Simulation summary

crystal	space group	theory	saturation magnetisation μ_0M_s [T]	spin polarization at the Fermi level [%]
CsLiCrTe$_{3}$	#11	r2SCAN+rVV10	0.17	33
LaCe$_{3}$N$_{4}$	#65	r2SCAN meta-GGA	0.17	56